DFT results

compound & space group & case & theory & remark & result \\
\hline
A-Gd$_2$O$_3$ & - & - & SOGGA11 & - & maximum atom-resolved spin moment 6.780 μ_B \\
Ti$_4$MnSe$_8$ & C2/m & - & HSE06 & doubtful & maximum atom-resolved spin moment 4.177 μ_B \\
Ag3Mn3VS8 & R-3m & - & HSE06 & - & maximum atom-resolved spin moment 3.965 μ_B \\
BaNi$_4$InO$_7$ & F$\bar{4}$3m & spins up-up-down-down & PBEsol & - & maximum atom-resolved spin moment 1.260 μ_B; electronic density of states near the Fermi level (within about 0.4 eV) 0.808 states/eV per atom \\